Eu2Mg3H10 (C2/m); HSE06; computed minimum direct band gap 2.18 eV
Sc4AgInGa2 (R-3m); r2SCAN; unscreened plasma energy of the conduction electrons 2.88 eV; minimum unscreened ħω_p over polarizations 2.73 eV; ħω of the lowest plasmon 13.08 eV; total solar absorptance of an opaque surface 47 %; visible light transmittance of a 10 nm film 25 %; hyperbolic spectral bandwidth Δ(ħω) 0.00 eV
Ti5In2Si2 (Cmce); r2SCAN; avg. Bader vol. (Ti) 11.9 Å^3; avg. Bader vol. (In) 27.9 Å^3; avg. Bader vol. (Si) 21.1 Å^3
Mg2ZnAl (Cm); r2SCAN; 450 nm reflectance 87 %; 550 nm reflectance 87 %; 633 nm reflectance 86 %; 650 nm reflectance 87 %
EuAs2O6 (P-31m); r2SCAN; interband part of Im ε(ω) at a photon energy of 0.5 eV 4.9; interband part of Im ε(ω) at a photon energy of 0.75 eV 2.4; interband part of Im ε(ω) at a photon energy of 1 eV 3.4; interband part of Im ε(ω) at a photon energy of 1.25 eV 1.9; interband part of Im ε(ω) at a photon energy of 1.5 eV 0.88; interband part of Im ε(ω) at a photon energy of 2 eV 0.19
HfTaW14 (Cmmm); r2SCAN; L* 79; CIE 1976 a* coordinate 2; CIELAB b* (+ yellow, − blue) 3; CIELAB chroma C* 3
RuZn8 (I4/mmm); r2SCAN; closest Ru–Zn contact distance 2.65 Å; Zn–Zn nearest-neighbor distance 2.65 Å
Ba4Sr3Ca2 (C2/m); r2SCAN; magnetization M 0.05 Bohr magnetons per atom
Sr3CoRuO6 (C2/c), Ru-99 Mossbauer data; r2SCAN; δ_IS (Ru, rel. to Ru metal) -0.22 mm/s; Ru quadrupole interaction eQV_zz 0.83 mm/s; V_zz(Ru) 10.8 ×10²¹ V/m²; EFG asymmetry parameter η at the Ru site 0.54
C26H46Si2 (P-1); r2SCAN+rVV10; bulk-to-shear modulus ratio 1.83; v_l 4.10 km/s; transverse sound velocity 2.30 km/s; mean acoustic wave velocity 2.56 km/s; T_Debye 376 K; minimal lattice thermal conductivity (k_min) 1.2 W/m-K
Mg2AgSn2 (Cmmm); r2SCAN; interband part of Im ε(ω) at a photon energy of 3 eV 5.9; interband part of Im ε(ω) at a photon energy of 5 eV 2.6
CoIn2Se4 (I-4); HSE06; computed band gap 2.16 eV